r²SCAN gives an In atom (bonded to 5 O and 1 H; to 6 O without the defect; 2.31 Å from the defect) at an O vacancy holding one H (charge +1; as H on metal; the missing O was bonded to 4 In; nearest metals In at 2.1 Å, In at 2.1 Å, In at 2.4 Å, In at 2.5 Å and Ga at 3.4 Å) in amorphous In-Ga oxide (In:Ga = 2:1) (remark: such values missed their lab check, which had only other elements; a learned potential made the glass) a ¹¹⁵In nuclear quadrupole coupling constant (C_Q) of 213 MHz and a ηQ of 0.18.

LAK on r2SCAN geometries gives an In atom (bonded to 5 O; 2.93 Å from the defect) at an O vacancy holding two H (charge +2; as one H on metal and a hydroxyl; the missing O was bonded to 3 In and 1 Zn; nearest metals Zn at 1.8 Å, In at 2.2 Å, In at 2.3 Å, In at 2.8 Å and In at 3.0 Å) in amorphous indium-zinc oxide (1:1 In:Zn) (remark: such values missed their lab check, which had only other elements; a learned potential made the glass) a ¹¹⁵In nuclear quadrupole coupling constant (C_Q) of -75 MHz.

r²SCAN predicts that an In atom (bonded to 5 O; 3.37 Å from the defect) at interstitial H (charge +1; as a hydroxyl; nearest metals Zn at 2.5 Å, Zn at 2.5 Å, Zn at 2.7 Å, Zn at 2.7 Å and In at 2.8 Å) in amorphous indium-zinc oxide (1:2 In:Zn) (remark: such values missed their lab check, which had only other elements; a learned potential made the glass) has a ¹¹⁵In nuclear quadrupole coupling constant (C_Q) of 241 MHz and a ηQ of 0.20.

r²SCAN predicts that an In atom (bonded to 6 O and 1 H; to 6 O without the defect; 2.11 Å from the defect) at an O vacancy with one H 2.2 Å away (charge -1; as H on metal; the missing O was bonded to 2 Ga and 1 Zn; the metals nearest to the vacant site are Ga at 1.6 Å, Ga at 1.6 Å, Zn at 2.1 Å, Ga at 3.2 Å and Zn at 3.4 Å) in amorphous InGaZnO4 (cooled at 3 K/ps) (remark: such values missed their lab check, which had only other elements; a learned potential made the glass; metals trap two of the electrons, and in HSE06 such forms are almost never as stable as charge +1) has a ¹¹⁵In nuclear quadrupole coupling constant (C_Q) of 117 MHz and a ηQ of 0.75.

r²SCAN predicts that an In atom (bonded to 6 O; 3.99 Å from the defect) at an O vacancy (charge 0; the missing O was bonded to 2 In and 2 Ga; nearest metals Ga at 1.3 Å, In at 1.9 Å, In at 2.2 Å, Ga at 2.6 Å and Ga at 3.6 Å) in amorphous indium-gallium oxide (1:1 In:Ga) (remark: such values missed their lab check, which had only other elements; a learned potential made the glass; the sign means little, as η is near 1) has a ¹¹⁵In nuclear quadrupole coupling constant (C_Q) of 249 MHz and a ηQ of 0.90.

HSE06 on r2SCAN geometries predicts that an In atom (bonded to 5 O; to 6 O without the defect; 2.24 Å from the defect) at an O vacancy with one H 2.9 Å away (charge -1; as H on metal; the missing O was bonded to 2 In, 1 Ga and 1 Zn; the metals nearest to the vacant site are Ga at 1.4 Å, In at 2.0 Å, In at 2.2 Å, Zn at 2.4 Å and Ga at 3.2 Å) in amorphous In-Ga-Zn oxide (In:Ga:Zn = 3:1:1) (remark: such values missed their lab check, which had only other elements; a learned potential made the glass; the structure isn't a minimum in HSE06; it may ionize in a larger cell; metals trap two of the electrons, and in HSE06 such forms are almost never as stable as charge +1) has a ¹¹⁵In nuclear quadrupole coupling constant (C_Q) of -241 MHz.

HSE06 on r2SCAN geometries gives an In atom (bonded to 5 O; 3.52 Å from the defect) at an O vacancy holding one H (charge +1; as H on metal; the missing O was bonded to 4 In; nearest metals In at 2.3 Å, In at 2.4 Å, In at 2.5 Å, In at 2.5 Å and In at 3.0 Å) in amorphous-phase In2O3 (remark: such values missed their lab check, which had only other elements; a learned potential made the glass) a ¹¹⁵In nuclear quadrupole coupling constant (C_Q) of 180 MHz.

r²SCAN gives an In atom (bonded to 4 O; 3.71 Å from the defect) at interstitial H (charge -1; as H on metal; nearest metals Zn at 1.6 Å, Zn at 1.7 Å, Zn at 2.8 Å, Zn at 3.1 Å and Zn at 3.2 Å) in amorphous indium-zinc oxide (1:3 In:Zn) (remark: such values missed their lab check, which had only other elements; a learned potential made the glass; usually not the lowest form at this charge; includes a lasting rearrangement of the glass) a ¹¹⁵In nuclear quadrupole coupling constant (C_Q) of 230 MHz and a ηQ of 0.77.

HSE06 on r2SCAN geometries gives an In atom (neighbours O at 2.10, 2.17, 2.17 and 2.39 Å; H at 1.79 Å; nearest metal Zn at 3.02 Å; 1.79 Å from the defect) at an O vacancy with one H 2.7 Å away (charge -1; as H on metal; the missing O was bonded to 2 In and 2 Zn; the metals nearest to the vacant site are In at 1.7 Å, Zn at 1.9 Å, In at 2.0 Å, Zn at 2.7 Å and Ga at 3.6 Å) in amorphous In-Ga-Zn oxide (In:Ga:Zn = 5:1:6) (remark: such values missed their lab check, which had only other elements; a learned potential made the glass; it may ionize in a larger cell; metals trap two of the electrons, and in HSE06 such forms are almost never as stable as charge +1) a ¹¹⁵In nuclear quadrupole coupling constant (C_Q) of -346 MHz and a ηQ of 0.18.

LAK on r2SCAN geometries predicts that an In atom (bonded to 5 O; 2.93 Å from the defect) at interstitial H (charge +1; as a hydroxyl; nearest metals In at 2.6 Å, In at 2.6 Å, In at 2.7 Å, In at 2.7 Å and In at 2.8 Å) in amorphous phase of In-Ga-Zn-O with 5:1:3 cation stoichiometry (remark: such values missed their lab check, which had only other elements; a learned potential made the glass) has a ¹¹⁵In nuclear quadrupole coupling constant (C_Q) of 279 MHz.

LAK on r2SCAN geometries predicts that an In atom (bonded to 6 O; to 5 O without the defect; 3.44 Å from the defect) at an O vacancy holding one H (charge +1; as H on metal; the missing O was bonded to 3 Ga; nearest metals Ga at 1.9 Å, Ga at 1.9 Å, Ga at 2.6 Å, In at 3.2 Å and Ga at 3.3 Å) in amorphous indium-gallium oxide (1:2 In:Ga) (remark: such values missed their lab check, which had only other elements; a learned potential made the glass) has a ¹¹⁵In nuclear quadrupole coupling constant (C_Q) of -148 MHz.

r²SCAN predicts that an In atom (bonded to 5 O and 1 H; to 6 O without the defect; 2.00 Å from the defect) at an O vacancy with one H 4.4 Å away (charge -1; as H on metal; the missing O was bonded to 3 In; the metals nearest to the vacant site are In at 1.5 Å, In at 2.2 Å, Ga at 2.5 Å, In at 2.7 Å and In at 3.5 Å) in amorphous In-Ga-Zn oxide (In:Ga:Zn = 3:1:2) (remark: such values missed their lab check, which had only other elements; a learned potential made the glass; it may ionize in a larger cell; metals trap two of the electrons, and in HSE06 such forms are almost never as stable as charge +1; includes a lasting rearrangement of the glass) has a ¹¹⁵In nuclear quadrupole coupling constant (C_Q) of 143 MHz and a ηQ of 0.79.

r²SCAN gives an In atom (bonded to 5 O at 2.06 to 2.18 Å) in amorphous phase of In-Ga-Zn-O with 1:3:6 cation stoichiometry (pristine, quenched model 8) (remark: such values missed their lab check, which had only other elements; a learned potential made the glass) a ¹¹⁵In nuclear quadrupole coupling constant (C_Q) of 302 MHz and a ηQ of 0.48.

r²SCAN gives an In atom (bonded to 6 O at 2.05 to 2.48 Å) in amorphous indium-gallium oxide (1:5 In:Ga) (pristine, quenched model 6) (remark: such values missed their lab check, which had only other elements; a learned potential made the glass) a ¹¹⁵In nuclear quadrupole coupling constant (C_Q) of -235 MHz and a ηQ of 0.56.

r²SCAN predicts that an In atom (bonded to 5 O; 2.99 Å from the defect) at an O vacancy holding one H (charge +1; as H on metal; the missing O was bonded to 2 Ga and 1 Zn; nearest metals Ga at 1.7 Å, Ga at 1.7 Å, Zn at 2.6 Å, Ga at 3.5 Å and Zn at 3.5 Å) in amorphous phase of In-Ga-Zn-O with 2:3:1 cation stoichiometry (remark: such values missed their lab check, which had only other elements; a learned potential made the glass; includes a lasting rearrangement of the glass) has a ¹¹⁵In nuclear quadrupole coupling constant (C_Q) of 102 MHz and a ηQ of 0.85.

HSE06 on r2SCAN geometries predicts that an In atom (bonded to 6 O at 2.10 to 2.32 Å) in amorphous indium-zinc oxide (2:1 In:Zn) (pristine, quenched model 7) (remark: such values missed their lab check, which had only other elements; a learned potential made the glass; the sign means little, as η is near 1) has a ¹¹⁵In nuclear quadrupole coupling constant (C_Q) of -169 MHz.

r²SCAN predicts that an In atom (bonded to 5 O; 3.70 Å from the defect) at an O vacancy (charge +2; the missing O was bonded to 4 In; nearest metals In at 2.1 Å, In at 2.2 Å, In at 2.4 Å, In at 2.6 Å and In at 3.5 Å) in amorphous indium-gallium oxide (3:1 In:Ga) (remark: such values missed their lab check, which had only other elements; a learned potential made the glass; the structure isn't a minimum in HSE06) has a ¹¹⁵In nuclear quadrupole coupling constant (C_Q) of 285 MHz and a ηQ of 0.56.

r²SCAN gives an In atom (bonded to 6 O at 2.12 to 2.26 Å) in amorphous phase of In-Ga-Zn-O with 3:2:1 cation stoichiometry (pristine, quenched model 4) (remark: such values missed their lab check, which had only other elements; a learned potential made the glass) a ¹¹⁵In nuclear quadrupole coupling constant (C_Q) of 198 MHz and a ηQ of 0.69.

LAK on r2SCAN geometries predicts that an In atom (bonded to 5 O; to 6 O without the defect; 2.88 Å from the defect) at an O vacancy (charge +2; the missing O was bonded to 2 In and 2 Zn; nearest metals Zn at 2.2 Å, Zn at 2.2 Å, Ga at 2.7 Å, In at 2.8 Å and In at 2.9 Å) in amorphous phase of In-Ga-Zn-O with 1:1:4 cation stoichiometry (remark: such values missed their lab check, which had only other elements; a learned potential made the glass) has a ¹¹⁵In nuclear quadrupole coupling constant (C_Q) of 219 MHz.

HSE06 on r2SCAN geometries predicts that an In atom (bonded to 6 O; 2.75 Å from the defect) at an O vacancy (charge +2; the missing O was bonded to 3 In; nearest metals In at 2.3 Å, In at 2.5 Å, In at 2.8 Å, In at 3.0 Å and In at 3.1 Å) in amorphous phase of In-Ga-Zn-O with 4:1:1 cation stoichiometry (remark: such values missed their lab check, which had only other elements; a learned potential made the glass) has a ¹¹⁵In nuclear quadrupole coupling constant (C_Q) of -469 MHz.

HSE06 on r2SCAN geometries predicts that an In atom (bonded to 6 O at 2.10 to 2.29 Å) in amorphous In-Ga-Zn oxide (In:Ga:Zn = 1:1:2) (defect-free, quenched sample 8) (remark: such values missed their lab check, which had only other elements; a learned potential made the glass) has a ¹¹⁵In nuclear quadrupole coupling constant (C_Q) of -160 MHz.

LAK on r2SCAN geometries gives an In atom (bonded to 6 O; 2.52 Å from the defect) at interstitial H (charge +1; as a hydroxyl; nearest metals Zn at 2.4 Å, Zn at 2.5 Å, In at 2.5 Å, Ga at 2.7 Å and In at 2.7 Å) in amorphous In-Ga-Zn oxide (In:Ga:Zn = 2:1:3) (remark: such values missed their lab check, which had only other elements; a learned potential made the glass; includes a lasting rearrangement of the glass) a ¹¹⁵In nuclear quadrupole coupling constant (C_Q) of 74 MHz.

LAK on r2SCAN geometries predicts that an In atom (bonded to 5 O and 1 H; to 6 O without the defect; 1.99 Å from the defect) at an O vacancy holding two H (charge +2; as one H on metal and a hydroxyl; the missing O was bonded to 2 In, 1 Ga and 1 Zn; nearest metals Zn at 2.0 Å, In at 2.2 Å, In at 2.3 Å, Ga at 2.5 Å and In at 3.4 Å) in amorphous In-Ga-Zn oxide (In:Ga:Zn = 1:2:1) (remark: such values missed their lab check, which had only other elements; a learned potential made the glass) has a ¹¹⁵In nuclear quadrupole coupling constant (C_Q) of 163 MHz.

LAK on r2SCAN geometries predicts that an In atom (bonded to 5 O; 2.92 Å from the defect) at an O vacancy holding two H (charge 0; as two H on metals; the missing O was bonded to 3 In; nearest metals In at 1.8 Å, In at 2.2 Å, In at 2.3 Å, In at 3.1 Å and In at 3.3 Å) in amorphous indium-zinc oxide (5:1 In:Zn) (remark: such values missed their lab check, which had only other elements; a learned potential made the glass; includes a lasting rearrangement of the glass) has a ¹¹⁵In nuclear quadrupole coupling constant (C_Q) of -250 MHz.